| Crystal | Symmetry | Method | Remark | Result |
|---|---|---|---|---|
| AlPd2La | R-3m | PBEsol | without LO-TO splitting | top optical phonon 295 cm⁻¹ |
| MnNb5 | Cmmm | r2SCAN | - | computed band gap 0.00 eV |